First-principles data

Calculations on the (110) surface of Ti4FePd3 in P4/mmm (6.0 Å film) with HSE12s (remark: doubtful: it includes the strain energy of another functional's geometry) yield a surface energy of 1.9 J/m2.

Calculations on a (10$\bar{1}$1)-oriented surface of V$_{4}$Pt intermetallic in R$\bar{3}$m (10.5 Å thick) with PET-MAD-S 1.6 (machine-learned potential) yield a surface energy of 3.0 J/m2.

Calculations on a (001)-oriented surface of hafnium tantalum niobium carbide (Hf$_{2}$Ta$_{2}$NbC$_{5}$) in I4/mmm (11.2 Å thick) with HISS (remark: doubtful: it includes the strain energy of another functional's geometry) yield a surface energy of 1.9 J/m2.

Calculations on a (11$\bar{2}$0)-oriented surface of rubidium lithium ruthenium fluoride (RbLiRuF$_{6}$) in P312 (7.9 Å thick) with r2SCAN meta-GGA yield a surface energy of 0.8 J/m2.

With r2SCAN+D3(BJ)-ATM, we obtain for a (100)-oriented surface of CaPdCd intermetallic in Pnma (10.8 Å thick) a surface energy of 1.3 J/m2.

Calculations on a (10$\bar{1}$0)-oriented surface of UHg$_{2}$ intermetallic in P6/mmm (13.2 Å thick) with SevenNet-l3i5 (machine-learned potential) yield a surface energy of 0.9 J/m2.

Calculations on a (100)-oriented surface of calcium bismuth fluoride (CaBi$_{2}$F$_{8}$) in I4/mmm (8.4 Å thick) with r2SCAN+SOC (remark: doubtful: it includes the strain energy of another functional's geometry) yield a surface energy of 0.3 J/m2.

Calculations on a (110)-oriented surface of chromium cobalt boride (CrCoB) in Fmmm (7.1 Å thick) with r2SCAN meta-GGA (remark: doubtful) yield a surface energy of 2.7 J/m2.